With DFT (r2SCAN), we obtain for the (11-20) face of Ba8 O48 Pt8 Te7 W1 [P312, no. 149] a specific surface energy of 1.62 J/m2.

With DFT (r2SCAN), we obtain for the (0 1 0) face of Ge1 Mg2 N4 Si1 [Pmn2$_{1}$, no. 31] a specific surface energy of 1.54 J/m2.

Calculations on the (001) surface of Rh4GeSb3 [Pm] with DFT (r2SCAN) yield a specific surface energy of 1.15 J/m2.

With r²SCAN+rVV10, we obtain for the (2 1 1) face of Nb1 Si1 [Pnma, no. 62] a specific surface energy of 1.85 J/m2.

Calculations on the (3 0 -1) face of Bi12 Co1 In3 O28 [C2, no. 5] (no spin) with DFT (r2SCAN) yield a specific surface energy of 0.71 J/m2.

With DFT (r2SCAN), we obtain for the (2 2 1) face of Be2 Cu1 Ru1 [P4/mmm, no. 123] a specific surface energy of 2.69 J/m2.

With DFT (r2SCAN), we obtain for the (11-23) face of Co3 Mn1 Sc1 Zr1 [R3m, no. 160] a specific surface energy of 2.10 J/m2.

With r²SCAN+rVV10, we obtain for the (1 1 0) face of In2 S1 Se2 [I4$_{1}$md, no. 109] (remark: perhaps lowered by a distortion) a specific surface energy of 0.46 J/m2.

With DFT (r2SCAN), we obtain for the (1 1 0) face of Cd7 Cu16 Ge1 S32 Si8 [Cm, no. 8] a specific surface energy of 0.27 J/m2.

With DFT (r2SCAN), we obtain for the (0001) face of layered LiMoO$_{2}$ [R-3m, no. 166] a specific surface energy of 0.10 J/m2.

With DFT (r2SCAN), we obtain for the (2 1 0) face of luzonite-type In$_{0.75}$Ga$_{0.25}$As [P-43m, no. 215] a specific surface energy of 0.80 J/m2.

Calculations on the (110) surface of BeZnSi2As4 [I-4] with r²SCAN+rVV10 yield a specific surface energy of 1.02 J/m2.

Calculations on the (1 0 0) face of B1 Lu1 Rh3 [Pm-3m, no. 221] with DFT (r2SCAN) yield a specific surface energy of 2.25 J/m2.

Calculations on the (3 1 0) face of sulvanite-type copper tantalum telluride with DFT (r2SCAN) (remark: may be polar) yield a specific surface energy of 0.55 J/m2.

With DFT (r2SCAN), we obtain for the (1 6 0) face of Ca2 P1 Pt8 [Amm2, no. 38] a specific surface energy of 1.48 J/m2.

Calculations on the (2 1 0) face of Bi1 Ca1 Pd1 [Pnma, no. 62] with r²SCAN+rVV10 yield a specific surface energy of 0.92 J/m2.